When ReZrSi [P-62m, hexagonal] is calculated with DFT-HSE06, the density of electronic states g(E) within roughly 0.2 eV on either side of the Fermi level is 0.212 states/eV per atom.
When MnZr₂Ta [Immm, orthorhombic] is calculated with DFT-PBEsol, the formation energy from the elements is 0.09 eV per atom.
When Zr₂S₃Te [Pm, monoclinic] is calculated with BEEF-vdW, the density of electronic states g(E) within roughly 0.2 eV on either side of the Fermi level is 0.099 states/eV per atom.
When Hf₄TeSe₃ [C2, monoclinic] is calculated with DFT-PBEsol, the formation energy from the elements is -1.08 eV per atom.
When La₂SbAs [R-3m, rhombohedral] is calculated with DFT-HSE06 (remark: doubtful: it includes the strain energy of another functional's geometry), the formation energy from the elements is -1.66 eV per atom.
When SnTaTiHf [P4mm, tetragonal] is calculated with SOGGA, the formation energy from the elements is -0.30 eV per atom.
When Ca₂BaS₃ [P-3m1, trigonal] is calculated with DFT (LDA), the computed band gap E_g is 1.69 eV.
We ran DFT-r2SCAN on Au₉TiHf₂ [P-3m1, trigonal] and found that its formation energy from the elements is -0.19 eV per atom.
When In₂CdZn₃P₂N₈ [P1, triclinic] is calculated with DFT-HSE06, the unit-cell edge length a is 5.290 Å, the b lattice parameter is 5.638 Å, the c-axis lattice parameter is 6.413 Å, the mass density is 6.182 g/cm³ and the average distance from each atom to its closest neighbor is 1.818 Å.
When Al₄NbTi₃ [Pm, monoclinic] is calculated with PET-OMAD-S (machine-learned potential), the incompressibility is 117 GPa.
When Mo₅TiGe₂ [P-4m2, tetragonal] is calculated with DFT-r2SCAN, the ρ(300 K) is 27.3 μΩ·cm.
We ran HISS on CdCa₃ [Pm-3m, cubic] and found that its min. optical phonon freq. at Γ (imag. as negative) is 65.90 cm⁻¹.
We ran LDA+SOC on Lu2HfN3 [P-3m1] and found that its density of electronic states g(E) within roughly 0.2 eV on either side of the Fermi level is 0.172 states/eV per atom.
We ran DFT-r2SCAN on NbSc₂KO₆ [C2/m, monoclinic] and found that its min. optical phonon freq. at Γ (imag. as negative) is -115.8 cm⁻¹.
When Al₅PAs₄ [R3m, rhombohedral] is calculated with DFT-PBEsol, the electron band mass is 0.32 mₑ.
We ran DFT-PBEsol on GaIrZr₄ [I422, tetragonal] and found that its incompressibility is 136 GPa.
When ZnHgCd₂S₄ [P-4m2, tetragonal] (using the Cd₂HgZnSe₄ cell parameters) is calculated with DFT-HSE06, the computed band gap E_g is 1.42 eV.
When CuHfSi₂ [P4/nmm, tetragonal] (under biaxial strain of -2.4% in the (001) plane) is calculated with DFT-HSE06 (remark: without LO-TO splitting), the top zone-centre optical mode is 370 cm⁻¹.
We ran TM on Pd4AuIn [C2/m] (at 6 GPa) and found that its computed band gap E_g is 0.00 eV.
When NbHfN₂ [P6₃/mmc, hexagonal] is calculated with PET-MAD-S 1.6 (machine-learned potential), the incompressibility is 250 GPa.
When TeSe₃O₈ [Pm, monoclinic] is calculated with DFT-PBEsol (remark: doubtful), the electron band mass is 1.50 mₑ.
We ran MACE-MPA-0+D3(BJ) (machine-learned potential) on V₃NbO₁₀ [Pm, monoclinic] (remark: doubtful: the cell and its end members may not have kept one structure) and found that its mixing energy relative to V₂O₅ and Nb₂O₅ in the Pmmn structure is 9.392 meV atom⁻¹.
We ran DFT-r2SCAN on PdZrSi [P-62m, hexagonal] and found that its unit-cell edge length a is 6.640 Å, its c-axis lattice parameter is 3.884 Å, its mass density is 7.583 g/cm³ and its average distance from each atom to its closest neighbor is 2.601 Å.
When LuFCl2 [C2/c] (at 4 GPa) is calculated with DFT-r2SCAN, the unit-cell edge length a is 8.646 Å, the b lattice parameter is 5.513 Å, the c-axis lattice parameter is 6.628 Å, the mass density is 5.956 g/cm³, the average distance from each atom to its closest neighbor is 2.403 Å and the minimum distance from Cl to its nearest neighbors is 2.698 Å.